Crystal & Symmetry & System & Functional & Result \\
\hline
Hf2ZrVN4 & R3m & (11-20) surface, 6.3 Å film & r²SCAN & γ$_{surf}$ 2.6 J m⁻² \\
monoclinic HfVO$_4$ & P2/c, no. 13 & neutral $\mathrm{Va_{O}}$ (4-fold site), relative to the pure elements, supercell of 24 atoms & PBEsol & formation energy 4.8 eV \\
orthorhombic CsHg$_2$GaTe$_4$ (001) surface & I222, no. 23 & film 18.9 angstroms in thickness & HSEsol & IP 5.8 eV \\
cubic LiAl$_5$O$_8$ & P4$_3$32, no. 212 & neutral $\mathrm{Al_{Li}}$, 56-atom supercell & r²SCAN & average outward movement of the atoms coordinating the defect site -0.134 Å; max. displacement of host atoms 0.135 Å \\
orthorhombic TiNbMo$_{14}$ & Cmmm, no. 65 & neutral $\mathrm{v_{Mo}}$ (site 1 of 6), 32-atom supercell & r²SCAN & average outward movement of the atoms coordinating the defect site -0.025 Å; max. displacement of host atoms 0.035 Å \\
tetragonal MnAl (101) surface & P4/mmm, no. 123 & film 10.7 angstroms in thickness & PBEsol & average nearest-neighbor distance ⟨d$_{NN}$⟩ 2.563 Å; film thickness t from the outermost nuclear positions 8.762 Å; shortest interatomic distance 2.547 Å \\
tetragonal BaRhPdSb$_2$ (100) surface & P4/nmm, no. 129 & film 9.4 angstroms in thickness & optB86b-vdW & density of electronic states g(E) within roughly 0.2 eV on either side of the Fermi level 0.711 states/eV per atom \\
orthorhombic Ba$_4$PdAu$_3$ & Pmm2, no. 25 & - & r²SCAN & density of electronic states g(E) within roughly 0.4 eV on either side of the Fermi level 0.644 states/eV per atom \\